[PBE0-D3(BJ)//ωB97X-D3(BJ)] gas-phase EI fragmentation CuCl(C2H4) + e⁻ → [Cu(C2H4)]⁺ + Cl + 2e⁻ (remark: not checked against measurements): thermochemical threshold at 0 K = 11.02 eV
[PBE0-D3(BJ)//ωB97X-D3(BJ)] the gas-phase dissociative electron attachment e⁻ + NiF2 → NiF + F⁻ (remark: not checked against measurements): thermochemical threshold at 0 K = 1.87 eV
[r2SCAN-D4//ωB97X-D3(BJ)] Cl⁺ fragment ion production via e⁻ + YCl2(SH) → YCl(SH) + Cl⁺ + 2e⁻ in the gas phase (remark: not checked against measurements): thermochemical threshold at 0 K = 18.43 eV
[ωB97M-V//ωB97X-D3(BJ)] dissociative electron ionisation of an isolated InCl2(NH2) molecule into InCl2⁺, neutral NH2 and 2 outgoing electrons (remark: not checked against measurements): thermochemical threshold at 0 K = 11.04 eV
[CCSD(T)//ωB97X-D3(BJ)] the gas-phase dissociative ionization e⁻ + OsOCl → OsO⁺ + Cl + 2 e⁻ (remark: not checked against measurements; some of this molecule's thresholds have a large triples correction; a ground state's spin is unsure): thermochemical threshold at 0 K = 13.45 eV
[CCSD(T)//ωB97X-D3(BJ)] electron attachment to an isolated NiCl(OH) molecule with dissociation into neutral NiCl and the OH⁻ anion (remark: not checked against measurements): thermochemical threshold at 0 K = 2.16 eV
[ωB97M-V//ωB97X-D3(BJ)] the gas-phase dissociative ionization e⁻ + Zn(Me-amd) → Zn⁺ + Me-amd + 2 e⁻, Me-amd: N,N'-dimethylacetamidinato (remark: not checked against measurements): thermochemical threshold at 0 K = 10.55 eV
[CCSD(T)//ωB97X-D3(BJ)] the gas-phase dissociative electron attachment e⁻ + InH2Br → InH2 + Br⁻ (remark: not checked against measurements): thermochemical threshold at 0 K = 0.40 eV
[PBE0-D3(BJ)//ωB97X-D3(BJ)] O⁻ + OsO3⁺ ion-pair channel of gas-phase OsO4 under electron impact (remark: not checked against measurements): thermochemical threshold at 0 K = 14.25 eV
[CCSD(T)//ωB97X-D3(BJ)] negative-ion formation pathway In(OAc) + e⁻ → OAc⁻ + In in the gas phase (remark: not checked against measurements): thermochemical threshold at 0 K = 1.20 eV
[r2SCAN-D4//ωB97X-D3(BJ)] the gas-phase dissociative ionization e⁻ + ClF3 → ClF2⁺ + F + 2 e⁻ (remark: not checked against measurements): thermochemical threshold at 0 K = 13.03 eV
[ωB97M-V//ωB97X-D3(BJ)] gas-phase dissociative electron attachment e⁻ + Ir(C5Me5)(C2H4)2 → Ir(C2H4)2⁻ + C5Me5 (remark: not checked against measurements): thermochemical threshold at 0 K = 3.21 eV